DFT results

an extra Ag atom in amorphous Ni60Nb40, relaxed from the largest voids, mean over sites; DFT (r2SCAN) (remark: a learned potential made the glass); QTAIM charge of Ag at the saddle point of the hop with the smallest migration barrier -0.51 e; volume of the Bader basin of Ag at the easiest hop's saddle 16.6 Å³; magnetic moment of Ag at the saddle point of the lowest-barrier hop 0 μ_B; nearest-neighbour distance of Ag at the saddle point of the lowest-barrier hop 2.41 Å
orthorhombic TiSi (space group Pnma, No. 62), Ag diffusion by exchange with a vacancy, substituting for Si, with an Si vacancy partner, cell setting b < c < a; DFT (r2SCAN); Bader atomic charge of silver in the transition-state configuration -1.35 e; local magnetic moment on Ag in the transition state 0.01 μ_B; relaxation volume at the saddle point 13.6 Å³; shortest Ag–Si separation in the transition-state geometry 2.44 Å; shortest Ag–Ti separation in the transition-state geometry 2.64 Å
Ag substituting for Zr in amorphous Ni50Zr50, average over sites; DFT (r2SCAN) (remark: a learned potential made the glass); Bader charge on the Ag atom -0.69 e; Bader atomic volume of Ag 19.9 Å³; μ(Ag) 0 μ_B; distance between Ag and the closest atom 2.63 Å
orthorhombic Ni2Si (space group Pnma, No. 62), Ag_{Si} center; DFT (r2SCAN); Bader charge on Ag -0.15 e; Ag magnetic moment 0 μ_B; relaxation volume ΔV_rel 7.0 Å³; shortest silver-nickel distance 2.46 Å; shortest silver-silicon distance 3.00 Å
tetragonal Nb4N3 (space group I4/mmm, No. 139), Ag diffusion by exchange with a vacancy, substitutional on the Nb site, paired with V_Nb; DFT (r2SCAN); net atomic charge of Ag from Bader analysis, lowest-energy state -0.17 e; local magnetic moment on Ag in the most stable configuration 0 μ_B; defect-induced volume change upon relaxation, lowest-energy state 0.6 Å³; shortest Ag–N interatomic distance in the most stable configuration 2.43 Å; shortest Ag–Nb interatomic distance in the most stable configuration 2.72 Å
NiSi2 (space group Fm-3m), Ag migration by the interstitial mechanism; DFT (r2SCAN); net atomic charge of Ag from Bader analysis, lowest-energy state -0.20 e; local magnetic moment on Ag in the most stable configuration 0 μ_B; defect-induced volume change upon relaxation, lowest-energy state 20.4 Å³; shortest Ag–Si interatomic distance in the most stable configuration 2.48 Å; shortest Ag–Ni interatomic distance in the most stable configuration 2.53 Å
hexagonal NbSi2 (space group P6222, No. 180), Ag hopping between interstitial positions; DFT (r2SCAN); net atomic charge of Ag from Bader analysis, lowest-energy state -1.56 e; local magnetic moment on Ag in the most stable configuration 0 μ_B; defect-induced volume change upon relaxation, lowest-energy state 25.6 Å³; shortest Ag–Si interatomic distance in the most stable configuration 2.26 Å; shortest Ag–Nb interatomic distance in the most stable configuration 2.74 Å